Simulation summary

## orthorhombic Al1 N1 O1 Zn1 [Pca2_1]
hybrid DFT (HSE06) results
electronic permittivity: 3.96
refractive index: 1.99
birefringence: 0.153
reflectance below the gap: 0.109
electronic polarisability: 5.69 Å³ per formula unit

## orthorhombic Ag2 F4 Mg1 [Cmmm]
hybrid DFT (HSE06) results
electronic permittivity: 2.35
refractive index: 1.53
birefringence: 0.073
reflectance below the gap: 0.044
electronic polarisability: 8.20 Å³ per formula unit

## triclinic C2 Fe1 Mg1 O6 [P-1]
hybrid DFT (HSE06) results
electronic permittivity: 2.90
refractive index: 1.70
birefringence: 0.210
reflectance below the gap: 0.068
electronic polarisability: 8.82 Å³ per formula unit

## monoclinic Fe1 Se2 Tl1 [C2/m]
hybrid DFT (HSE06) results
electronic permittivity: 8.47
refractive index: 2.91
birefringence: 0.335
reflectance below the gap: 0.239
electronic polarisability: 17.7 Å³ per formula unit